DFT results

encounter complex of SiCl3(CH2CH2CH3) and Si(OCH3)(OSiH3)3 on the gas-phase pathway to Si(OSiH3)3(OSiCl2(CH2CH2CH3)) and CH3Cl, singlet; second reactant: a molecular model of a methoxy group; surface modeled: silica; ωB97X-D3(BJ); C-Cl distance (bond that the reaction forms): 3.58 Å; C-Cl Mayer bond order (bond that the reaction forms): 0.00